Simulation summary

Task: estimate the PBEsol+DMFT at 600 K result for tephroite (manganese orthosilicate) (double counting: following, kelvin: 600).
Answer: magnetic-ion PDOS normalized to the total DOS at the poorer DMFT gap edge (0 when the gap is absent or determined by a wide band) 0.0 %

Q: What does PBEsol+DMFT at 600 K give for MnTcBr6 in P312, #149 (double counting: following, kelvin: 600)?
A: The magnetic-ion PDOS normalized to the total DOS at the poorer DMFT gap edge (0 when the gap is absent or determined by a wide band) is 48 %.

Q: What does PBEsol+DMFT at 600 K with U = 4 eV give for TiVO4 in Cmmm, #65 (u: 4.0, double counting: following, kelvin: 600)?
A: The magnetic-ion PDOS normalized to the total DOS at the poorer DMFT gap edge (0 when the gap is absent or determined by a wide band) is 0.0 %.

Task: estimate the PBEsol+DMFT at 600 K with a fixed double counting result for YNi4As2 in P4_2/mnm, #136 (double counting: fixed, kelvin: 600).
Answer: magnetic-ion PDOS normalized to the total DOS at the poorer DMFT gap edge (0 when the gap is absent or determined by a wide band) 0.0 %